Simulation summary

1. Fe4CoPt2Ni (P4mm): GGA-PBEsol bulk modulus B0 223 GPa
2. Co5Al6 (C2/m), nickel substitutional on cobalt (14-fold site), 1-in-15 replacement: r²SCAN electronic DOS in a window of about ±0.4 eV centered on the Fermi energy 0.405 states/eV per atom
3. TiCu2Al (P4mm): SOGGA electronic DOS in a window of about ±0.4 eV centered on the Fermi energy 0.465 states/eV per atom
4. BaNbAs (P4/nmm), neutral barium self-interstitial, vs. pure elements, 48 atoms/cell: r²SCAN formation energy 2.21 eV